DFT results

At the PBEsol level, (101̄5)[12̄10] symmetric tilt grain boundary in hcp Ru (remark: not checked against measurements) shows an ideal work of separation of 4.94 J/m^2. According to rev-vdW-DF2 on r2SCAN+rVV10 geometries, one triplet O2 molecule in amorphous SiO2 (at one cell's bottleneck, in a ring of 9 Si and 9 O atoms, centred 2.25 Å from the nearest atom of the undisturbed glass, closest contact O to O 2.56 Å) (remark: not checked against measurements; a learned potential made the glass; the search can miss sites where the gas takes an electron or reacts) has an overall permeation barrier along the optimal minimum-energy path (MEP) through the glass, referenced to the isolated gas species of 0.76 eV and an E_a for diffusion (highest transition state on the easiest route through the glass vs. the most stable site) of 1.04 eV. At the PBEsol on r2SCAN+rVV10 cells level, amorphous CaMgSi2O6 (remark: a learned potential made the glass) shows a theoretical band gap including tail states of 4.13 eV. At the RPBE//rev-vdW-DF2 level, Co(CO)₃(NO)* → Co(CO)₃* + NO* on O-precovered, Si-terminated CoSi₂(111) (2.7 O/nm²) (surface cell area 1.12 nm²) (remark: the surface itself rearranges; DFT didn't follow the whole path; the reactant is unbound in this method, so this means little) shows a forward barrier E_a,fwd, referenced to the adsorbed reactant of 1.06 eV. At the optB88-vdW//rev-vdW-DF2 level, the reaction CH₂CHCH(CH₂)O* + O* → CH₂CH(O)CHCH* + OH* on the Ir(111) surface (remark: the same calculation in rev-vdW-DF2 missed its lab check) shows an activation energy E_a (reference: reactants adsorbed separately) of 1.45 eV. At the LAK on r2SCAN geometries level, an In atom (bonded to 5 O at 2.07 to 2.22 Å) in amorphous In-Ga-Zn-O (In:Ga:Zn = 3:1:1) (defect-free quenched configuration #3) (remark: such values missed their lab check, which had only other elements; a learned potential made the glass) shows a ¹¹⁵In quadrupolar coupling constant C_Q of -162 MHz. At the r2SCAN+rVV10 level, the reaction N-H* + SiH2(NHtBu)2 → N-SiH2(NHtBu)* + tBuNH2 (first ligand exchange) on β-Si₃N₄ (0001) surface with NH₂ and NH densities of 6.0 and 6.0 nm⁻², respectively (1.50 nm² surface cell) shows a d(H–N) at the TS (bond formed) of 1.36 Å, a d(Si–N) at the TS (bond formed) of 1.89 Å, a TS bond length of the N–H bond that is cleaved of 1.23 Å, a TS bond length of the Si–N bond that is cleaved of 2.01 Å and a lower bound on the magnitude of the imaginary frequency at the transition state of 1069 1/cm. At the ωB97M(2) with measured sublimation enthalpies and rev-vdW-DF2's formation energy of the solid level, the reaction RhH(PF3)4(g) + Al(N(CH3)2)3(g) → RhAl(s) + 4 PF3(g) + 3 CH3NCH2(g) + 2 H2(g) (remark: the same calculation in ωB97M-V missed its lab check) shows a Δ_rH(298 K) of 4.20 eV. At the r2SCAN+rVV10 level, the reaction Si-CH3 + NH3 → Si-NH2 + CH4 of one molecule with one Si-CH3 bond in organosilicate glass (SiCOH) with CH3/Si = 1 (Si₂₂C₂₂O₃₃H₆₆ model) (one bond chosen as representative, 1.84 Å long, coordination 3 O + 1 C at the attacked Si and 3 H + 1 Si at the leaving C, angles to the bond at that C 109°, 111°, 113°) (remark: this method missed its lab check on reaction energies; the glass is a bond-switching model) shows a ΔE_r (free gas + empty glass → reacted glass + free gaseous byproduct, < 0 if favorable) of -0.70 eV. At the HSE06 on r2SCAN geometries level, an H atom (nearest O at 0.978 and 2.61 Å; its O has Ga at 1.89 Å (which has 4 O), Ga at 2.11 Å (5 O)) at interstitial H (charge 0; as a hydroxyl; nearest metals Ga at 2.4 Å, Ga at 2.6 Å, Ga at 2.6 Å, Ga at 3.2 Å and Ga at 3.2 Å) in a-Ga₂O₃ (remark: not checked against measurements; a learned potential made the glass; this form is never the stable one in HSE06) shows an isotropic ¹H HFCC of -13.2 MHz, a ¹H hyperfine coupling tensor principal component (smallest in magnitude) of 6.4 MHz, a principal ¹H hyperfine coupling constant of intermediate magnitude of -17.8 MHz and an A_max(¹H) (hyperfine principal value of largest magnitude) of -28.1 MHz. According to DD-r2SCAN, iridium on a lattice site (Ir_C) in cubic diamond (C) (most favourable atomic arrangement for each defect charge) has a (+1/0) CTL above the VBM of 3.28 eV, a pressure coefficient of the (+1/0) charge transition level with respect to the valence band edge of 4 meV/GPa and a d[E_C − ε(+1/0)]/dP of 2 meV/GPa. At the PBEsol level, Mo(O) Σ3 (112)/[11̄0] symmetric tilt grain boundary, bcc Mo host with O at the boundary (solute coverage of one atom per 0.73 nm²) (remark: only its sign in r2SCAN was checked against measurements) shows a Rice-Wang embrittlement energy per solute atom, signed negative for embrittlers and positive for cohesion enhancers, solute at its lowest-energy site on either fracture surface of -2.49 eV. According to PBE0-D3(BJ)//ωB97X-D3(BJ), the gas-phase dissociation InMe2Ph → InMePh + CH3 (remark: not checked against measurements) has a bond dissociation energy D_0 of 2.64 eV. According to r2SCAN+rVV10, BMe3 adsorbed on bare W(110) (molecularly adsorbed at 0.88 per nm²) has a shortest bond from adsorbate B to surface W of 2.45 Å, a shortest bond from adsorbate C to surface W of 2.42 Å, a shortest bond from adsorbate H to surface W of 1.97 Å, a largest-magnitude change in B-C bond length on adsorption (signed) of 0.085 Å and a largest-magnitude change in C-H bond length on adsorption (signed) of 0.073 Å. At the ωB97X-D3(BJ) level, gaseous FNO2 (name: nitryl fluoride) shows a ZPVE of 0.385 eV. At the r2SCAN+rVV10//rev-vdW-DF2 level, CH₃N(CH₂)CH₂CH₂N(CH₃)CH₃ adsorbed on the Al/Ni-terminated NiAl(110) surface (remark: the same calculation in rev-vdW-DF2 missed its lab check) shows an E_form (ref. CH₄(g), NH₃(g), H₂(g)) of 5.63 eV. According to PBEsol, LiTaO3 (R3c) (LiNbO3-type structure, in hydrostatic tension) (remark: not checked against measurements) has a theoretical isotropic tensile strength σ_th (first peak in true stress) of 9.55 GPa and a mean linear engineering strain at peak stress of 5 %. According to r2SCAN+rVV10, MoO2Cl2 adsorbed on a full inhibitor layer of benzotriazole (bound by benzotriazole → C6H4N3* + ½ H2; 5.0 per nm²) on clean TiN(100) (1.78 nm² supercell) (remark: its electronic state is in doubt) has a nearest-neighbor distance from the molecule's O to inhibitor H of 2.50 Å, a Δz of the precursor's Mo from the undisturbed layer's top heavy atom, positive above it of 2.9 Å and a total Bader charge of the adsorbed molecule of -0.27 e. According to binary-encounter-Bethe (BEB) theory on Hartree-Fock orbitals with an ωB97M-V threshold, gaseous Nb(NtBu)(OH)2 (name: (tert-butylimido)dihydroxoniobium) (remark: not checked against measurements; Hartree-Fock's electronic state may differ from DFT's) has a σ_ion (total, electron impact, 50 eV) of 18.8 Å², a σ_ion (total, electron impact, 70 eV) of 20.3 Å², a σ_ion (total, electron impact, 100 eV) of 20.1 Å², a σ_ion (total, electron impact, 200 eV) of 16.3 Å², a σ_ion (total, electron impact, 500 eV) of 9.78 Å² and a σ_ion (total, electron impact, 1000 eV) of 5.98 Å². At the r2SCAN level, an O atom (bonded to 1 In and 2 Ga; 3.19 Å from the defect) at an O vacancy holding one H (charge -1; as H on metal; the missing O was bonded to 2 In and 1 Ga; nearest metals Ga at 1.7 Å, In at 2.3 Å, In at 2.4 Å, Ga at 3.1 Å and In at 3.2 Å) in indium gallium oxide (amorphous, 1 In per 1 Ga) (remark: not checked against measurements; a learned potential made the glass; metals trap two of the electrons, and in HSE06 such forms are almost never as stable as charge +1; without the cell's charged background, about 0.2 eV higher per unit of positive charge; with the core hole its sign may differ) shows an initial-state O 1s binding energy relative to the average for oxygen in the defect-free film of 0.07 eV and an initial-state chemical shift of the O 1s XPS binding energy from the same atom's defect-free value of 0.01 eV. At the r2SCAN+rVV10//rev-vdW-DF2 level, the reaction SiBr3N(CH3)2* → SiBr2N(CH3)2* + Br* on Si-terminated tetragonal MoSi2(112) (remark: the same calculation in rev-vdW-DF2 missed its lab check) shows a forward barrier E_a,fwd, referenced to the adsorbed reactant of 0.70 eV and an apparent activation energy relative to the gas-phase reactant of -0.39 eV. At the ωB97M-V/C-PCM//B3LYP-D4 level, OH⁻-induced Si–C bond scission in Si(CH₃)₂(OH)–CH₃ (low-k OSG cluster model) in aqueous solution (3 additional explicit waters, etchant concentration 1 mol/L, associative mechanism, alternative to the lowest-energy path located) (remark: this method missed its lab check) shows a Gibbs energy of activation at 25 °C taken as the largest increase from the reactants or any preceding minimum of 140.1 kJ/mol. According to HSE06-D3(BJ)//r2SCAN+rVV10, the reaction C6H11O* + H* → C6H12O at a full inhibitor layer of 3-hexyne (bound by hexyne + H* → C6H11*; 2.7 per nm²) on non-crystalline TiO₂ with 4.1 surface OH groups per square nanometer (1.46 nm² supercell) (remark: r2SCAN+rVV10 missed its lab check on layers' densities and losses; one patch of a glass that a learned potential made) has an energy barrier of 0.95 eV, an energy change of reaction, with the products still adsorbed of 0.75 eV, a reaction energy to the separated products of 2.23 eV and a by-product desorption energy of 1.48 eV. At the HSE06-D3(BJ)//r2SCAN+rVV10 level, the reaction Ge-H* + Ru(tmm)(CO)3 → Ge-Ru(CO)3(tmm·H)* (Ru(tmm)(CO)3 = tricarbonyl(trimethylenemethane)ruthenium) on H-terminated Si₀.₅Ge₀.₅(100)-(2×1) (one H per dimer atom) (1.22 nm² supercell) (remark: r2SCAN+rVV10 missed its lab check on barriers; from a constrained structure, not a true saddle; one random arrangement of the alloy) shows an energy barrier with respect to the adsorbed state of 1.37 eV and a ΔE_TS (vs. separated reactants) of 0.82 eV. According to ωB97X-D3(BJ), gaseous HfCl3(NC4H8)⁺ (doublet, cation of: trichloro(pyrrolidino)hafnium) has a stockholder (Hirshfeld) charge on Hf of 0.77 e, a Hirshfeld net atomic charge on each chlorine of -0.10 e, a Hirshfeld charge on the pyrrolidino ligand of 0.53 e, a Hirshfeld spin density on Hf of 0.04, an integrated spin density on each Cl atom (Hirshfeld partitioning) of 0.01 and a Hirshfeld spin population on the pyrrolidino ligand of 0.94. At the rev-vdW-DF2 level, SiFCH₃ adsorbed on the Ni/Si-terminated NiSi(111) surface (remark: this method missed its lab check) shows a formation energy with CH₄(g), SiH₄(g), HF(g) and H₂(g) as reference species of -1.81 eV. At the r2SCAN on r2SCAN+rVV10 geometries level, a surface Al atom (bonded to 3 O, and to C of the adsorbate; 0.7 Å above the adsorbate-free surface's top heavy atom) beside reacted SiMe3F (split into C2H6FSi (on Al and O) and CH3 (on Al)) on pristine α-Al₂O₃(0001) (adsorbed at a surface density of 0.73 × 10¹⁴ per cm²) (remark: other products may be lower) shows an initial-state Bader charge of Al (no core hole) of 2.43 e and a q_Bader(Al) with the core hole (hole charge included) of 2.78 e. According to r2SCAN on HSE06 geometries, germanium replacing nitrogen (Ge_N) in α-GaN (charge state +1, S = 1, approximately C_3v symmetry) has a total spin-up minus spin-down population of the Ga atoms of 0.41 electrons, a total spin-up minus spin-down population of the Ge atoms of 0.78 electrons and a total spin-up minus spin-down population of the N atoms of 0.81 electrons. According to r2SCAN+rVV10, the reaction Sr-O + H2O → Sr-OH + H-O of one molecule with one Sr-O bond in SrTiO₃ (amorphous) (at a representative 2.59 Å Sr–O bond, with the attacked Sr coordinated by 7 O, and the leaving O by 1 Ti and 3 Sr at 89°, 97° and 110° to that bond) (remark: a learned potential made the glass; other bonds change too; the attacked bond doesn't fully break) has a ZPE of the transition state minus that of the free gas and the empty glass of 0.00 eV and a ZPE correction to ΔE_rxn (relative to the separated gas molecule and glass) of 0.10 eV. At the a collision-limit estimate on ωB97M(2)//PBE0-D3(BJ) level, the gas-phase reaction Zn(CH2tBu)Cl → ZnCl + CH2tBu (remark: not checked against measurements) shows a log₁₀ of the upper-bound high-pressure-limit rate coefficient in s⁻¹ at 200 °C of -15.0, a log₁₀ of the upper-bound high-pressure-limit rate coefficient in s⁻¹ at 300 °C of -9.0 and a log₁₀ of the upper-bound high-pressure-limit rate coefficient in s⁻¹ at 400 °C of -4.7. According to PBEsol + a Boltzmann size-effect model, L12 NbRh₃ (monocrystalline, zero surface specularity, mean over crystallographic orientations) (remark: not checked against measurements; its bulk resistivity comes from a calculation that missed its lab check) has a thin-film resistivity at 295 K and 5 nm thickness of 17.0 μΩ-cm, a thin-film resistivity at 295 K and 10 nm thickness of 12.7 μΩ-cm, a thin-film resistivity at 295 K and 20 nm thickness of 10.4 μΩ-cm and a thin-film resistivity at 295 K and 50 nm thickness of 8.92 μΩ-cm. According to ωB97M-V/SMD//B3LYP-D4, the aqueous cleavage of the Si-N bond of Si(NH2)F2-N(SiH3)2 (a cluster model of silicon nitride) by acid hydrolysis with H3O⁺ (3 further explicit waters, etchant at 1 mol/L, associative path) (remark: this method missed its lab check; ωB97M-V's Si-N barriers are far below those from measured etch rates) has a gas-phase electronic component of the free-energy barrier at 25 °C of -71.0 kJ/mol, a continuum solvation contribution to the Gibbs energy of activation at 25 °C of 33.9 kJ/mol, a ΔZPVE term in ΔG‡ (25 °C) of 15.3 kJ/mol, a thermal enthalpy part of the Gibbs energy barrier at 25 °C of -2.6 kJ/mol and a -TΔS term in the Gibbs free energy barrier at 25 °C of 60.4 kJ/mol.